r2SCAN+D3(BJ) gives In3GaTe2SeS (Cm) an electron band mass of 0.13 mₑ. revPBE+D3(BJ) predicts that Ag2Li2Cl3Br (#160) has an electron band mass of 0.36 mₑ. LDA gives Ga4InAlAs6 (#8) an electron band mass of 0.03 mₑ. LDA gives MoTe4Br (#2) (remark: doubtful) an electron band mass of 0.49 mₑ. LDA predicts that In2Sc2YN5 (#44) (remark: doubtful) has an electron band mass of 0.86 mₑ. revPBE predicts that BiVLiNaO6 (#146) (remark: doubtful) has an electron band mass of 0.76 mₑ. AM05 predicts that Sc2In2AlN5 (Imm2) (remark: doubtful) has an electron band mass of 0.17 mₑ. vdW-DF-C09 gives InSc3Y2N6 (#12) an electron band mass of 0.32 mₑ.